First-principles data

At the r2SCAN+rVV10 level, a slab model of the tetragonal Hf0.5Zr0.5O2 (100) surface (P42/nmc, free-standing, 8 cation layers) (indexed using lattice parameters 3.6, 3.6 and 5.2 Å, Hf planes alternating with Zr planes, 1 additional peroxidic O per 37 Å² on each of the two surfaces) (remark: not checked against measurements; it may have no barrier to the lower form; only metastable) shows an avg. cation Bader charge, cation layer no. 1 from higher-vacuum-level surface of 2.60 e, an avg. cation Bader charge, cation layer no. 2 from higher-vacuum-level surface of 2.65 e, an avg. cation Bader charge, cation layer no. 3 from higher-vacuum-level surface of 2.68 e, an avg. cation Bader charge, cation layer no. 4 from higher-vacuum-level surface of 2.69 e, an avg. cation Bader charge, cation layer no. 5 from higher-vacuum-level surface of 2.68 e and an avg. cation Bader charge, cation layer no. 6 from higher-vacuum-level surface of 2.68 e.